| formula | symmetry | system | method | remark | result |
|---|---|---|---|---|---|
| Al2V3Mo2 | #166 | - | DFT-PBEsol | - | min. optical phonon freq. at Γ (imag. as negative) 148.3 1/cm |
| Hg2PbSiAs4 | I-42m | - | DFT-r2SCAN | - | mean atomic volume 27 A^3/atom |
| C6H18Si2Se | #15 | - | rVV10 | - | formation enthalpy -0.3 eV atom⁻¹ |
| oxammite (C2H10N2O5) | - | at 2 GPa | DFT (LDA) | doubtful | harmonic mean of the directional hole effective masses 4.045 m_0 |
| MoMnCu6 | #187 | on the lattice of MoMnCo6 | DFT-PBEsol | - | net spin moment 0.5 μB per atom |
| Nb4LiAlC2 | #187 | on the lattice of Nb4ZnAlC2 | BLYP | - | mean density of states in a window of roughly ±0.2 eV centred on EF 0.613 states/eV per atom |
| La2TiN2Te2 | #139 | - | DFT-HSE06 | - | calculated energy gap 0.5 eV |
| Ti3WRu3Co | P4mm | - | DFT-r2SCAN | - | net spin moment 0.3 μB per atom |
| carbon dioxide | #62 | at 0.5 GPa | DFT-r2SCAN | - | harmonic mean of the directional hole effective masses 3.943 m_0 |
| Ru6PtPd | Fm-3m | - | PET-OMat-S (machine-learned potential) | - | mean atomic volume 14 A^3/atom |
| Pb3Sn2Se2Te3 | #12 | - | DFT-PBEsol | - | formation enthalpy -0.4 eV atom⁻¹ |
| PdNi2AsTe | #11 | - | SevenNet-0 (machine-learned potential) | without LO-TO splitting | top zone-centre optical mode 245 1/cm |
| Ti5Rh | #12 | - | DFT-r2SCAN | - | calculated density 5.839 g/cm3; nearest-neighbor distance averaged over all atoms 2.678 Å; cell length a 10.08 Å; b lattice parameter 3.074 Å; c 6.670 Å; β angle of the conventional unit cell 109.7 ° |
| NOClF4 | I4cm | at 1 GPa | r2SCAN+D3(BJ) | - | CBM effective mass 2.16 m_0 |
| ordered Hf0.5Zr0.5N | #187 | started as P-6m2 | optB88-vdW | doubtful | average vF 4.584 10⁵ m/s |
| IrAlF6 | #148 | - | LC-ωPBE | - | calculated energy gap 10.7 eV |
| Ag2Li2TiS4 | I-42m | +2% uniaxial strain along [001], other dimensions held | PET-OMat-S (machine-learned potential) | - | strain energy 1.319 meV/atom; σ (uniaxial, tension positive) 0.979 GPa |
| Au4B | R-3m | -2.4% biaxial strain in the (0001) plane | PET-OMat-S (machine-learned potential) | - | strain energy 7.497 meV/atom; mean in-plane normal stress in the tension-positive convention -2.429 GPa |
| Nb3TeI7 | #156 | - | rev-vdW-DF2 | - | mean atomic volume 32 A^3/atom |
| Sc2MnNi | #123 | - | BEEF-vdW | - | formation enthalpy -0.2 eV atom⁻¹ |
| cadmium metagermanate | #167 | - | PBEsol+D3 | - | calculated energy gap 1.1 eV |
| Mn2Ni2PdCu | I4/mmm | I4/mmm order with 56% unlike pairs | DFT-PBEsol | - | mean density of states in a window of roughly ±0.4 eV centred on EF 0.637 states/eV per atom; spin polarization near the Fermi level -1.85 %; largest on-site spin moment 3.478 Bohr magnetons; relative energy vs. the I4/mmm ordering with 67% heteroatomic pairs 4.431 meV/atom |
| cubic SrTaO3 | - | - | DFT-HSE06 | - | calculated energy gap 0.0 eV |
| La4PdAg3 | #25 | +0.75% biaxial strain in the (001) plane | HISS+SOC | - | mean atomic volume 29 A^3/atom |
| rutile vanadium(IV) oxide | - | -3% uniaxial strain along [110] | BEEF-vdW | - | mean density of states in a window of roughly ±0.2 eV centred on EF 0.542 states/eV per atom; spin polarization near the Fermi level 99.60 %; largest on-site spin moment 1.088 Bohr magnetons |
| Nb2MnIr3 | Cmmm | spins 120° spiral | DFT (LDA) | doubtful | mean atomic volume 14 A^3/atom |
| MnPdSeS3 | #8 | +0.8% uniaxial strain along [010] | rev-vdW-DF2 | - | net spin moment 0.4 μB per atom |
| C5H4N2S2 | P21/m | - | r2SCAN+D3(BJ)-ATM | doubtful | harmonic mean of the directional hole effective masses 3.550 m_0 |
| Co2NiCu | #11 | - | PET-OMat-S (machine-learned potential) | - | formation enthalpy 0.1 eV atom⁻¹ |
| CoCuP | #216 | - | DFT-PBEsol | without LO-TO splitting | top zone-centre optical mode 365 1/cm |
| Pt2Al3 | #164 | - | DFT-r2SCAN | - | mean density of states in a window of roughly ±0.2 eV centred on EF 0.165 states/eV per atom |
| Ti2Si5C7 | #160 | -2.25% biaxial strain in the (0001) plane | GFN1-xTB (tight binding) | - | calculated energy gap 0.3 eV |